Q: What does DFT (LDA) give for Pt2CuAl (P4/mmm, #123)?
A: The electronic DOS in a window of about ±0.4 eV centered on the Fermi energy is 0.202 states/eV per atom.

Q: What does DFT-PBEsol give for a substitutional La atom in tungsten (Im-3m, #229) (12.5% La)?
A: The electronic DOS in a window of about ±0.4 eV centered on the Fermi energy is 0.606 states/eV per atom.

Q: What does PET-OMat-S (machine-learned potential) give for a neutral interstitial Cu atom in Al7As5Sb2 (Cm, #8) (28-atom cell, from the pure elements)?
A: The formation energy is 1.17 eV.

Q: What does DFT-PBEsol give for the Ca4Al2N(1 1 0) surface (I4_1/amd, #141) (5.1 Å film)?
A: The specific surface energy is 0.96 J/m2.